Simulation summary

Q: What does TM give for the (11-20) surface plane of InMg₂N [#166] (thickness t = 6.4 Å) (remark: doubtful: it includes the strain energy of another functional's geometry)?
A: The E_surf is 1.31 J m-2.

Q: What does r2SCAN give for the (100) surface plane of InN₃ScY [#129] (thickness t = 9.9 Å)?
A: The E_surf is 2.11 J m-2.

Q: What does PBEsol give for the (010) surface plane of BMn₂ [#70] (thickness t = 3.5 Å) (remark: doubtful)?
A: The E_surf is 3.70 J m-2.

Task: estimate the r2SCAN+SOC result for the (111) surface plane of Ir₃Mn [#221] (thickness t = 4.4 Å).
Answer: E_surf 2.15 J m-2

Task: estimate the vdW-DF2 result for the (100) surface of TlInF3 [I4/mmm] (8.6 Å film) (remark: doubtful: it includes the strain energy of another functional's geometry).
Answer: E_surf 0.41 J m-2

Q: What does HISS give for the (110) surface plane of Co₄FeGe [#12] (thickness t = 12.6 Å) (remark: doubtful: it includes the strain energy of another functional's geometry)?
A: The E_surf is 1.43 J m-2.

Q: What does r2SCAN give for the (010) surface plane of ordered SnS₀.₅Te₀.₅ [#26] (thickness t = 9.2 Å) (remark: doubtful: the cells may differ in a second way, such as a distortion that only some of them made, so their differences needn't come from the stated change)?
A: The E_surf is 0.21 J m-2.

Task: estimate the r2SCAN result for the (11-20) surface of Y4SeS2 [R-3m] (5.8 Å film).
Answer: E_surf 1.09 J m-2

Task: estimate the N12 result for the (110) surface plane of Ni₂SnTi [#225] (thickness t = 8.5 Å) (remark: doubtful: it includes the strain energy of another functional's geometry).
Answer: E_surf 1.76 J m-2

Task: estimate the LDA result for the (10-10) surface plane of Ag₂BaPd [#166] (thickness t = 8.0 Å) (remark: doubtful: the cells may differ in a second way, such as a distortion that only some of them made, so their differences needn't come from the stated change).
Answer: E_surf 1.13 J m-2

Q: What does MS1 give for the (010) surface plane of BeHgTe₃Zn [#44] (thickness t = 8.5 Å) (remark: doubtful: it includes the strain energy of another functional's geometry)?
A: The E_surf is 0.23 J m-2.

Task: estimate the LDA result for the (110) surface plane of IrRuSc₂ [#225] (thickness t = 6.7 Å) (remark: doubtful: it includes the strain energy of another functional's geometry).
Answer: E_surf 2.39 J m-2

Task: estimate the PBEsol result for the (001) surface of Sc2As [P4/nmm] (22.3 Å film).
Answer: E_surf 1.18 J m-2

Task: estimate the PET-OMAD-S (machine-learned potential) result for the (11-20) surface of HfPd4Al3 [R-3m] (11.0 Å film).
Answer: E_surf 1.36 J m-2

Task: estimate the HSE06 result for the (0001) surface plane of Ta₃W [#166] (thickness t = 3.8 Å) (remark: doubtful: it includes the strain energy of another functional's geometry).
Answer: E_surf 3.08 J m-2

Q: What does r2SCAN give for the (11-20) surface plane of Pb₄SeSnTe₄ [#166] (thickness t = 6.7 Å)?
A: The E_surf is 0.48 J m-2.